DFT results

| formula | space group | theory | remark | result |
|---|---|---|---|---|
| Na-Ra-Sn compound Na$_2$RaSn | Pmmn | r2SCAN | - | wavelength (dip in reflectance) 470 nm; reflectance (dip in reflectance) 46 % |
| Y-Mg-Zn compound Y$_5$MgZn$_4$ | P4/mmm | r2SCAN | - | plasma frequency 3.09 eV; rms Fermi velocity 2.93 ×10⁵ m/s; resistivity times mean free path 17.7 ×10⁻¹⁶ Ω m²; lowest plasma frequency 2.75 eV; highest plasma frequency 3.24 eV; resistivity times mean free path along best axis 16.0 ×10⁻¹⁶ Ω m² |
| rubidium actinium plutonium oxide (Rb$_4$Ac$_3$PuO$_8$) | R$\bar{3}$m | r2SCAN | - | site moments (Pu) 4.45 μB |
| BaLi$_2$SiO$_4$ | P6$_3$cm | r2SCAN | - | hole mass (in the ab plane) 2.4 m_e; hole mass (along c) 21 m_e |
| V2ICl5 | P1 | r2SCAN+U+rVV10 | - | computed least direct gap 1.35 eV; computed band gap with spin-orbit coupling 1.22 eV |
| yttrium nickel silicide (Y$_2$NiSi$_3$) | Fmmm | r2SCAN | - | states at the Fermi level 0.43 per eV per atom |
| Ti-Ta-Al compound Ti$_2$TaAl$_3$ | Cmmm | r2SCAN | - | computed band gap 0.00 eV |
| C$_{14}$H$_{10}$Cl$_2$N$_2$ | P2$_1$/c | r2SCAN+rVV10 | - | mean electron effective mass 6.70 electron masses |
| La$_6$CN$_2$ | C2/m | r2SCAN+rVV10 | - | magnetisation 0.046 T; spin polarisation at Fermi level -26 % |
| CsRe(H3PO4)(HPO4)2 | P-1 | r2SCAN | - | largest spin moment within a sphere 0.67 μB |
| Nb-V-W-Mo compound Nb$_2$VW$_3$Mo$_6$ | Immm | r2SCAN | - | quadrupole coupling size (V) 1.45 MHz; highest NQR line (V) 0.310 MHz |
| Ag-Au-Zn compound Ag$_4$AuZn$_{10}$ | C2/m | r2SCAN | - | reflectance (450 nm) 70 %; reflectance (550 nm) 71 %; reflectance (633 nm) 82 %; reflectance (650 nm) 84 % |
| C$_{14}$H$_{12}$Co$_3$N$_2$O$_{12}$ | P$\bar{1}$ | r2SCAN+rVV10 | - | nearest neighbours (H–O) 0.97 Å; nearest neighbours (H–C) 1.08 Å; nearest neighbours (C–O) 1.25 Å; nearest neighbours (N–C) 1.34 Å; nearest neighbours (C–C) 1.38 Å; nearest neighbours (Co–O) 2.03 Å |
| CdPbGe$_2$Cl$_8$ | P$\bar{1}$ | r2SCAN + SOC | - | r2SCAN gap with the coupling 3.11 eV |
| Mg-Ni-Cu compound Mg$_6$NiCu | Amm2 | r2SCAN | - | plasma frequency 6.13 eV; rms Fermi velocity 8.63 ×10⁵ m/s; resistivity times mean free path 11.7 ×10⁻¹⁶ Ω m²; lowest plasma frequency 5.63 eV; highest plasma frequency 6.58 eV; resistivity times mean free path along best axis 10.3 ×10⁻¹⁶ Ω m² |
| MnCuSeS | R3m | r2SCAN | - | states at the Fermi level per eV per atom of its element (Cu 3d) 0.53; states at the Fermi level per eV per atom of its element (Mn 3d) 0.26; states at the Fermi level per eV per atom of its element (Se 4p) 0.79; states at the Fermi level per eV per atom of its element (S 3p) 0.29 |
| Mg-Mo-Rh compound Mg$_2$MoRh$_3$ | P4/mmm | r2SCAN | - | plasma frequency 5.85 eV; rms Fermi velocity 5.38 ×10⁵ m/s; resistivity times mean free path 8.26 ×10⁻¹⁶ Ω m²; lowest plasma frequency 5.40 eV; highest plasma frequency 6.06 eV; resistivity times mean free path along best axis 7.74 ×10⁻¹⁶ Ω m² |
| ULa2K2S6 | C2/m, #12 | r2SCAN+rVV10 | - | mean Bader basin volume (K) 22.2 Å³; mean Bader basin volume (La) 21.5 Å³; mean Bader basin volume (U) 19.9 Å³; mean Bader basin volume (S) 36.0 Å³ |
| potassium manganese uranium oxide (K$_2$MnU$_3$O$_{12}$) | R$\bar{3}$m | r2SCAN+U | - | distance to the next valence band of its spin 0.00 eV |
| AlB2-type CaSi$_2$ | - | r2SCAN | - | wavelength (dip in reflectance) 460 nm; reflectance (dip in reflectance) 21 % |
| rubidium europium fluoride (Rb$_3$EuF$_6$) | R$\bar{3}$m | r2SCAN | - | magnetisation 0.30 T |
| Cs$_2$S$_2$O$_7$ | C2/c | r2SCAN | - | mean Bader charge (Cs) 0.93 e; mean Bader charge (S) 3.96 e; mean Bader charge (O) -1.40 e |
| MgHfPt4Si2 | Amm2 | r2SCAN | metallic, and in good metals electrons carry most of the heat | bulk over shear modulus 2.79; longitudinal sound speed 4.56 km/s; transverse sound speed 2.24 km/s; mean sound speed 2.52 km/s; Debye temperature 299 K; minimum lattice thermal conductivity 0.80 W/(m K) |
| NiBaSbH$_2$ | P6$_3$/mmc | r2SCAN | - | resistivity times mean free path along worst axis 19.0 ×10⁻¹⁶ Ω m² |